Computed values

With transition-state theory on HSE06-D3(BJ)//r²SCAN+rVV10, we obtain for the reaction Ge-O-H* + SiCl4 → Ge-O-SiCl3* + HCl (next cycle's ligand exchange; following O-H* + GeCl4 → O-GeCl3* + HCl and then O-GeCl3* + H2O → O-GeCl2(OH)* + HCl and then O-GeCl2(OH)* + H2O → O-GeCl(OH)2* + HCl and then O-GeCl(OH)2* + H2O → O-Ge(OH)3* + HCl; the grafted Ge is bonded to one O of the surface) on α-cristobalite SiO2(101) with 4.9 single silanols per nm² (1.63 nm² cell) (remark: r2SCAN+rVV10 missed its lab check on barriers; a lower path may exist) a log10 of the rate constant (s⁻¹) for reaction from the adsorbed state at 300 °C of 5.0 and a log10 of the rate constant (s⁻¹) for reaction from the adsorbed state at 400 °C of 6.0.